First-principles data

When AlAgSTe (Cc) (P1 configuration, 67% heteroatomic pairs) is calculated with SevenNet-l3i5 (machine-learned potential), the total energy with respect to the I212121-ordered phase is -8.446 meV atom⁻¹.

When MgSiAsP (C2) (chemically ordered, C2) is calculated with hybrid DFT (HSE06), the total energy with respect to the I212121-ordered phase is 0.466 meV atom⁻¹.